Ni-Ag-Al compound NiAg2Al5 (space group R3m, rhombohedral)
functional: EAM (force field)
K_0: 100 GPa

copper zinc gallium sulfide (CuZnGaS3) (space group Cm, monoclinic)
functional: HSEsol
K_0: 85 GPa

In3Al2GaAs3Sb3 (space group P31m, trigonal)
functional: GAM
K_0: 41 GPa

barium tantalum oxide (Ba2Ta15O32) (space group R-3, rhombohedral)
functional: DFT-PBEsol
K_0: 136 GPa

Rb3Ag3As2 (space group R-3m)
functional: DFT-HSE06
K_0: 21 GPa

La4AuAg2Ga (space group R-3m)
functional: PET-OMAD-S (machine-learned potential)
K_0: 59 GPa

La4BiSb2Te (space group P-1)
functional: PET-OMat-S (machine-learned potential)
K_0: 50 GPa

Hg2ZnTe3 (space group Cc)
functional: Stillinger-Weber (force field)
K_0: 46 GPa

NiAs-type AlAs
functional: DFT-PBEsol
K_0: 90 GPa
lab value: bulk modulus = 73 GPa (NiAs type, high-pressure phase, extrapolated to zero pressure, EDXD)

Y5AuSe4 (space group I4/m)
functional: SevenNet-l3i5 (machine-learned potential)
K_0: 59 GPa

Ba-La compound BaLa3 (space group P4/mmm, tetragonal)
functional: PET-OMAD-S (machine-learned potential)
remark: doubtful: it relaxed to a cell whose proportions differ from the given one's by over 8%
K_0: 16 GPa

magnesium cadmium telluride (MgCd3Te4) (space group P-43m, cubic)
functional: PBEsol+D3(BJ)
K_0: 44 GPa

vanadium chromium iridium silicide (VCrIrSi) (space group F-43m, cubic)
functional: PET-OMat-S (machine-learned potential)
K_0: 249 GPa

Ir-Zn-Al-Ga compound Ir6Zn3AlGa2 (space group Cmmm, orthorhombic)
functional: SevenNet-0 (machine-learned potential)
K_0: 228 GPa

Zn3Se2S (space group I-4m2)
functional: DFT-PBEsol
K_0: 70 GPa

Mn-Ni-Al-Cd compound Mn2Ni12AlCd (space group I4/mmm, tetragonal)
functional: MACE-MPA-0 (machine-learned potential)
K_0: 170 GPa

titanium selenide (Ti2Se3) (space group P21/m, monoclinic)
functional: PET-OMat-S (machine-learned potential)
K_0: 55 GPa

CdHg2STe2 (space group Cmc21)
functional: PET-OMat-S (machine-learned potential)
K_0: 38 GPa

Y-Nb-Ru compound YNb2Ru3 (space group P4/mmm, tetragonal)
functional: PET-OMAD-S (machine-learned potential)
K_0: 163 GPa

barium platinum gallium arsenide (Ba2Pt6GaAs) (space group R-3m, rhombohedral)
functional: DFT-PBEsol
K_0: 117 GPa

Y2Rh2Zn (space group Immm)
functional: DFT-HSE06
K_0: 110 GPa

La-Pt-Pd-In compound LaPtPdIn (space group P-6m2, hexagonal)
functional: PET-MAD-S 1.6 (machine-learned potential)
K_0: 86 GPa

tantalum hafnium vanadium carbide (Ta4HfV3C6) (space group P1, triclinic)
functional: SevenNet-l3i5 (machine-learned potential)
K_0: 232 GPa

CdHgGeSiP4 (space group I-4, tetragonal)
functional: DFT-HSE06
K_0: 79 GPa